Computed values

orthorhombic Mg5Y6Bi (Immm), neutral Vac_Y center (next to 1 Bi, 7 Mg and 6 Y), 24-atom cell, from the pure elements by r2SCAN+SOC (remark: doubtful: it includes the strain energy of another functional's geometry) => ΔEf 1.6 eV